Formula & Space group & System & Method & Remark & Result \\
\hline
Si2N2O (disilicon dinitride oxide) & Cmc21, #36 & nearest-neighbor F_O–V_N pair, ground-state configuration in each charge state & DD-r²SCAN & the supercell may bias an open shell's anisotropy; not checked against measurements & slope of the formation energy with tensile biaxial strain in the (001) plane (charge -1, Fermi level at the valence band top) -4 meV/%; slope of the formation energy with tensile strain under uniaxial stress along [100] (charge -1, Fermi level at the valence band top) 42 meV/% \\
H3O⁺-assisted cleavage of the Ge–O bond by HF in water for the Ge(OH)F2-OGe(OH)3 cluster model of GeO2 & - & microsolvated by 3 additional H2O, c(preassociated etchant) = 1 mol/L, associative path & PBE0-D3(BJ)/SMD//B3LYP-D4 & this method missed its lab check; the change with temperature is unreliable & log10 of the Eyring rate per bond in s⁻¹ (80 °C, 1 mol/L of preassociated etchant) 7.3 \\
adsorbed SiBr2Cl2 on the silicon-terminated (210) surface of TiSi (indexed with b < c < a) & - & - & rev-vdW-DF2 & - & shortest bond from adsorbate Br to surface Ti 2.78 Å; Cl-Si bond length within the adsorbate 2.04 Å; longest Si-Br bond length within the adsorbate 2.28 Å \\
Cl-passivated Si(001)-(2×1) with −3.0% biaxial in-plane strain & - & reaction SiH4(g) + Cl* → H* + SiH3Cl(g) (exchange with a surface group; the two bonds swap partners) at a surface Si atom, 2.22 nm² supercell & ωB97M-V//r²SCAN+rVV10 with a CCSD(T) cluster correction & not checked against measurements; includes a rearrangement after desorption & overall barrier (largest rise from any state to a later one, desorption included) 1.82 eV \\